* tetragonal ScTiFe$_2$ intermetallic (space group P4/mmm): PET-OMat-S (machine-learned potential) modulus of rigidity (Hill average) 59.07 GPa, VRH-averaged elastic modulus E 155.2 GPa, elastic stiffness c11 254.7 GPa, elastic stiffness c12 79.99 GPa, elastic stiffness c13 83.15 GPa, elastic stiffness c33 247.8 GPa
* orthorhombic ordered In$_{0.75}$Ga$_{0.25}$As$_{0.5}$Sb$_{0.5}$ (space group Amm2), (010)-plane biaxial strain: -1%: PBEsol volume 30 Å³ per atom
* Nb3Cr5C4 (space group P4mm), spins ferromagnetic: LDA net magnetic moment μ 0.1 μB per atom
* trigonal Nb$_3$ZrBi$_2$P$_2$ (niobium zirconium bismuth phosphide) (space group P3m1): HSE06 volume 20 Å³ per atom